DFT results

* interstitial O in a stack of monoclinic HfO2(001) between Ti3AlC(001) electrodes, 4.1 Å inside the electrode from interface 1, 7.5×10¹³ per cm²: DFT-HSE06 (remark: one site in one model; run without spin; not checked against measurements) formation energy at the Fermi energy of the electrode, using the O2 molecule as the chemical potential reference -3.99 eV
* Cl replacing O in the W(110)/m-HfO2(010)/W(110) MIM stack, site coordinated to 1 Hf and 2 W, 1.9 Å from the electrode's surface plane at interface 1, 9.4×10¹³ cm⁻²: DFT-PBEsol (remark: one site in one model; includes another atom's leaving its site; not checked against measurements) defect formation energy for electrons exchanged with the electrode Fermi level, with respect to Cl2 and O2 molecules 2.25 eV